According to r²SCAN, tetragonal LiTlF$_4$ (I4$_1$/a, #88) has a hole effective mass m$_h$* in the (001) plane of 12 m_0 and a m*$_h$,∥c of 6.0 m_0.

At the r²SCAN level, Sr(NO3)2 (Pa-3) shows a 2p orbital population per N atom (occupied states) of 1.8, a nitrogen 2p band centre (filled states only, valence band top at zero) of -7.35 eV, a 2p orbital population per O atom (occupied states) of 4.5 and an oxygen 2p band centre (filled states only, valence band top at zero) of -2.79 eV.

At the r²SCAN level, tetragonal CeZn$_2$Ga$_2$ (I4/mmm, #139) shows a Ce 5d partial density of states at the Fermi level per eV per Ce atom of 0.62, a Ce 4f partial density of states at the Fermi level per eV per Ce atom of 0.73, a Zn 3d partial density of states at the Fermi level per eV per Zn atom of 0.012, a Ga 4s partial density of states at the Fermi level per eV per Ga atom of 0.036 and a Ga 4p partial density of states at the Fermi level per eV per Ga atom of 0.24.

At the r²SCAN level, IrAu4Zn5 (P4/mmm) shows a plasma frequency of 7.06 eV, a r.m.s. Fermi speed of 11.0 ×10⁵ m/s, a product of resistivity and mean free path of 11.3 ×10⁻¹⁶ Ω m², a lowest Drude plasma frequency of 6.52 eV, an ω$_p$,max of 7.31 eV and a product of bulk resistivity and mean free path (ρ$_{0λ}$) along the optimal axis of 10.4 ×10⁻¹⁶ Ω m².

According to r²SCAN, tetragonal Sr$_3$ZnON$_2$ (P4/mmm, #123) has a bulk elastic modulus of 78 GPa.

According to r²SCAN, Ca3Pd7Au2 (R-3m) has a volume per atom of 19 Å³ per atom.

According to r2SCAN shifted to the HSE06 gap, monoclinic Hf$_2$ON$_2$ (P2$_1$/m, #11) has a calculated energy difference ΔE (absorption onset minus band gap) of 0.55 eV, a direct absorption onset at α = 10 μm⁻¹ of 3.04 eV, a direct absorption coefficient at 589 nm of 0.00 per μm and an ideal solar cell efficiency for a 0.5 μm thick absorber with direct absorption only of 5.1 %.

According to r2SCAN+rVV10, monoclinic KAgPuSeS$_2$ (P2$_1$/m, #11) has a volume per atom of 26 Å³ per atom.

At the r²SCAN level, AgAuSn2 (P21/m) shows an imaginary part of the dielectric constant due to interband transitions at 3 eV of 11 and an imaginary part of the dielectric constant due to interband transitions at 5 eV of 4.3.

According to r2SCAN+rVV10, Cs2SrThSe4 (P2/m) has a bulk elastic modulus of 34 GPa.

At the r²SCAN level, tetragonal Ir$_4$Pt (I4/m, #87) shows an Ir–Ir nearest-neighbor distance of 2.69 Å and a shortest Ir–Pt bond length of 2.74 Å.

At the r²SCAN level, hexagonal Ti$_6$SiSb$_2$ (P$\bar{6}$2m, #189) shows a bare intraband plasma frequency ħω_p of 1.54 eV, a lowest of the three principal unscreened plasma energies of 1.48 eV, a lowest plasmon energy ħω_pl of 17.91 eV, a quasi-static Q$_{LSPR}$ (−ε$_1$/ε$_2$) at 633 nm of 0.30, a total solar absorptance of an opaque surface of 44 % and a T$_{lum}$ (film thickness 10 nm) of 33 %.

At the r²SCAN level, monoclinic Mn$_3$RhAs$_4$ (P2/m, #10) shows a saturation magnetic polarisation J$_s$ of 0.99 T and a DOS spin polarization at E$_F$ of 43 %.

According to r²SCAN, tetragonal Mn$_4$Co$_3$Ni (I4/mmm, #139) has a net magnetization of 2.1 μB per atom.

At the HSE level, monoclinic Y$_4$GeBi$_2$Se (P2/m, #10) shows a calculated band-gap energy of 0.0 eV.

According to r2SCAN+U, rhombohedral Ni$_2$FeTaO$_6$ (R3, #146) has a linear pressure coefficient of E$_g$ of -1.6 meV/GPa, a calculated band-gap deformation potential dE_g/d ln V of 0.33 eV, a calculated volume deformation potential of the minimum direct band gap of 0.25 eV, a normalized volume derivative of the magnetic moment, (V/M)(dM/dV) of 0.08 and a bulk modulus B of 200 GPa.